DFT results

## RhAsI (P3m1), Sn substitutional on As (Sn_As), substitution level 1/9
PBE+D3(BJ) results
substitution energy E_sub: 0.1 eV

## W2GeSi3 (Amm2)
rev-vdW-DF2 results
remark: doubtful: it includes the strain energy of another functional's geometry
E_f: -0.1 eV per atom

## CsNiCl3 (P63/mmc), neutral Cs self-interstitial (Cs_i), supercell of 30 atoms
r2SCAN results
net spin magnetic moment per cell: 11 μ_B
largest local spin magnetic moment μ_spin: 1.589 μ_B

## NaTl-type LiCd (Fd-3m), Hg substituting for Cd, 12.5% Hg
PBE results
density of states N(E) averaged over approximately E_F ± 0.4 eV: 0.296 states/eV per atom

## Al3PAs2 (Imm2), neutral P vacancy (V_P), 30-atom cell, μ_i = μ_i(pure element)
PBE+D3 results
remark: doubtful: it includes the strain energy of another functional's geometry
energy of formation: 4.4 eV

## In3Ga2P3As2 (Cm), neutral As vacancy (V_As) (next to 3 Ga and 1 In), supercell of 30 atoms
r2SCAN results
mean outward relaxation of the nearest neighbours around the defect: -0.156 Å
maximum atomic displacement in the host lattice: 0.686 Å

## calcite-type InBO3 (R-3c), Si substitutional on B (Si_B), substitution level 1/8
PET-OMat-S (machine-learned potential) results
substitution energy E_sub: 1.4 eV

## HfZrSn2S8 (C222)
r2SCAN results
remark: doubtful
directionally averaged hole effective mass (harmonic mean): 1.274 mₑ

## MnP-type PtGe (Pnma), (100) surface, 11.4 Å film
PET-OMAD-S (machine-learned potential) results
surface energy γ: 1.5 J m-2

## alpha-Ga2O3 (R-3c), neutral Ga vacancy (V_Ga), in the oxygen-rich limit, using a cell of 40 atoms
r2SCAN results
remark: doubtful: it includes the strain energy of another functional's geometry
energy of formation: 4.6 eV

## Na2TaNbS6 (R3)
PBE results
cell volume per atom: 22 A^3/atom

## hcp Cu, (0001) face, 12.3 Å thick film
PET-OMat-S (machine-learned potential) results
surface energy γ: 1.4 J m-2
experimental value: Cu (Fm-3m): mean surface energy 1.78 J/m²

## wurtzite BN
HSE06@PBE results
theoretical energy band gap: 6.6 eV
experimental value: BN (phase not stated): band gap 6.4 eV (300 K, indirect)

## Bi-I, (10-11) face, 11.3 Å thick film
PBEsol results
remark: doubtful
E_vac − E_F: 4.3 eV
experimental value: Bi (α-As type, R-3m): work function 4.3 eV

## wurtzite GaP (P63mc), (10-10) face, 9.9 Å thick film
LDA results
average nearest-neighbor distance: 2.294 Å
film thickness measured between the outermost atomic centers: 8.096 Å
shortest interatomic contact: 2.233 Å

## Ga4Te2SeS, 2D form
r2SCAN results
remark: doubtful
conduction band minimum below the vacuum level: 3.9 eV